[r²SCAN+rVV10] a (101) superlattice of rutile TiO2 and ZrO2, 2 and 1 cation planes in turn, stress-free, space group P21/c (remark: not checked against measurements; the rutile cell can't hold a distortion that may lower it): ⟨Ti–X⟩ bond length = 1.957 Å, length of the shortest bond to any titanium atom = 1.887 Å, effective coordination number of Ti = 5.8, maximum deviation of titanium from its ideal crystallographic position = 0.12 Å, ⟨Zr–X⟩ bond length = 2.086 Å, length of the shortest bond to any zirconium atom = 2.066 Å
[RPBE//r²SCAN+rVV10] clean Si(001)-2×1, reaction C (adatom) + Si (top layer) → C (top layer) + Si (adatom) (an adatom's exchange into the top layer), 2.36 nm² cell (remark: not checked against measurements): activation barrier = 0.87 eV, reverse barrier height E_b,rev = 1.34 eV
[ωB97M-V//r²SCAN+rVV10] a-SiO2 with a surface OH coverage of 4.1 per nm², reaction O-H* + MoOF4 → O-MoOF3* + HF, A = 1.45 nm² per cell (remark: not checked against measurements; one patch of a glass that a learned potential made; the slab has a lower form): reaction energy from the separated reactants to the adsorbed products = -0.73 eV, ΔE_rxn (separated reactants → separated products) = -0.55 eV, energy of desorption of the volatile product = 0.18 eV
[HSE06 on r²SCAN geometries] amorphous In-Ga-Zn-O (In:Ga:Zn = 3:1:2), O atom (bonded to 2 In and 1 Ga; 3.02 Å from the defect) at interstitial H (charge -1; as a hydroxyl; nearest metals Zn at 2.3 Å, In at 2.4 Å, In at 2.7 Å, In at 2.8 Å and In at 3.0 Å) (remark: such values missed their lab check; a learned potential made the glass; metals trap two of the electrons, and in HSE06 such forms are almost never as stable as charge +1; includes a lasting rearrangement of the glass): oxygen-17 quadrupolar coupling C_Q = 4.82 MHz
[DFT (r2SCAN)] low-density amorphous InGaZnO4 (5.24 g/cm³), O atom (of a hydroxyl; neighbours In at 2.18 Å (which has 3 O), In at 2.38 Å (6 O), In at 2.42 Å (5 O); H at 0.969 Å; 0.97 Å from the defect) at interstitial H (charge -1; as a hydroxyl; nearest metals Ga at 2.6 Å, In at 2.7 Å, In at 2.7 Å, In at 2.9 Å and Zn at 3.0 Å) (remark: not checked against measurements; a learned potential made the glass; metals trap two of the electrons, and in HSE06 such forms are almost never as stable as charge +1; includes a lasting rearrangement of the glass; without the cell's charged background, about 0.2 eV higher per unit of positive charge; with the core hole its sign may differ): initial-state O 1s core-level shift (CLS) from the mean O binding energy in the defect-free film = 0.62 eV, initial-state O 1s core-level binding energy shift relative to the same atom in the defect-free structure = 1.12 eV
[hybrid DFT (HSE06)] self-trapped holes (a peroxide at charge +2) in amorphous Ga-Zn oxide (Ga:Zn = 5:1), on atoms within a few Å of an O site at the top of the valence band, originally bonded to Zn at 1.89 Å, Ga at 1.90 Å, Zn at 1.95 Å (remark: a learned potential made the glass; not checked against measurements, and a related check on crystals missed; one site in one model): E_c − ε(+2/0) = 2.50 eV, ε(+2/0) − E_v = 0.84 eV
[DFT (r2SCAN)] defect complex of an oxygen vacancy and an added nitrogen atom near the a-Al2O3/a-In3GaZn2O8 heterointerface, at a depth of 0.4 Å in amorphous In3GaZn2O8 from interface 1 (remark: one site in one model; shallow levels aren't counted): stable defect charge at E_F − E_V = 0, with E_V that of a-In3GaZn2O8 = 1 e, equilibrium defect charge in the n-type limit, E_F = E_C of amorphous In3GaZn2O8 = 0.00 e
[hybrid DFT (HSE06)] gallium nitride (GaN), Ni_Ga defect (remark: this method missed its lab check on levels): zero-phonon energy for hole capture at a centre of charge -1 = 1.71 eV, relaxation energy for hole capture in charge state -1 = 0.50 eV, mean phonon energy E_ph for capture of a hole by the -1 charge state = 72 meV, HR factor S, lower limit (h⁺ capture, charge state -1) = 7.0, classical hole capture barrier (q = -1) = 0.72 eV, luminescence band maximum for radiative capture of a hole by the defect with charge -1 = 1.20 eV
[HSE06-D3(BJ)//r²SCAN+rVV10] amorphous Si3N4, surface groups: 4.3 NH2/nm² + 4.3 NH/nm², reaction N-H* + SiMe(NMe2)3 → N-SiMe(NMe2)2* + HNMe2 (SiMe(NMe2)3 = tris(dimethylamino)(methyl)silane), A = 1.16 nm² per cell (remark: r2SCAN+rVV10 missed its lab check on barriers; its edge-sharing tetrahedra may be unusually reactive; one patch of a glass that a learned potential made; the slab has a lower form): barrier height measured from the adsorbed state = 1.56 eV, E_TS relative to the separated reactants = 0.68 eV
[rev-vdW-DF2] NH on CoSi2(110) with mixed Co/Si termination, in-plane cell area 1.21 nm² (remark: not checked against measurements; the surface itself rearranges): E_form per adsorbate (mean, 8.2 nm⁻², reference states NH3(g), H2(g)) = -0.57 eV, E_form per adsorbate (mean, 9.1 nm⁻², reference states NH3(g), H2(g)) = -0.48 eV, E_form per adsorbate (mean, 9.9 nm⁻², reference states NH3(g), H2(g)) = -0.40 eV
[HSE06 ΔSCF on r²SCAN+rVV10 geometries] amorphous HfO2 with 6.7 F per nm², N atom (bonded to 2 C, and to Hf of the surface) of intact adsorbed pyridine, coverage 0.84 per nm² (remark: its lab check passed, but had no case like this; one small patch, and a learned potential made the glass; the surface is metastable, as it has a lower form): N 1s binding energy (referenced to the vacuum level of the adsorbate-free surface, calibrated to one measured line) = 405.52 eV
[r²SCAN with semicore states] amorphous In-Ga-Zn-O (In:Ga:Zn = 2:2:1), O atom (bonded to 2 In and 1 Ga at 1.88 to 2.18 Å), no defects, quench #1 (remark: such values missed their lab check; a learned potential made the glass): oxygen-17 quadrupolar coupling C_Q = 4.97 MHz
[LDA on r²SCAN geometries] aluminum nitride (AlN) (P6_3mc, No. 186), IDB*-type inversion domain boundary on the (10-10) plane, ε_∥ = −2% (biaxial, in-plane, tension positive) (remark: not checked against measurements): fault energy per unit area = 325 mJ/m²
[rev-vdW-DF2//r²SCAN+rVV10] amorphous Al2O3 with 7.2 OH per nm², reaction O-H* + MoCl5 → O-MoCl4* + HCl, 1.11 nm² cell (remark: r2SCAN+rVV10 missed its lab check on barriers; a higher saddle may lie on the way; one patch of a glass that a learned potential made; other bonds change too; the slab has a lower form): E_TS relative to the separated reactants = -1.01 eV
[DFT-PBEsol] low-temperature LaIr2Si2, geometry optimized at the r²SCAN level: resistivity–mean free path product for transport along a, constant-λ approximation = 26.1 ×10⁻¹⁶ Ω m², ρ₀λ product along c (constant mean free path approximation) = 11.6 ×10⁻¹⁶ Ω m², ρλ product (constant mean free path, from the direction-averaged conductivity) = 18.4 ×10⁻¹⁶ Ω m²
[r²SCAN-D4//PBE0-D3(BJ)] gas-phase reaction TaCl5 + H2S → TaCl4(SH) + HCl (remark: not checked against measurements; the saddle lies below the separated products; the barrier from the reactants' complex may be much higher): enthalpy of activation, ΔH‡, at T = 298 K for a single step, with separated reactants as the zero of enthalpy = 15.1 kJ mol⁻¹